- CoNiB2 in Amm2: PBEsol lattice constant a 2.974 Å, b lattice parameter 2.873 Å, length of lattice vector c 7.213 Å, ρ 7.501 g/cm3, mean nearest-neighbour distance 1.932 Å, closest atom–atom distance 1.806 Å